RPBE gives diffusion of the pair of substitutional F and a vacancy on N sites along the (10-12) twin boundary in WC-type TaN (remark: not checked against measurements) a segregation energy from the same defect in bulk TaN (negative if bound) of -4.87 eV.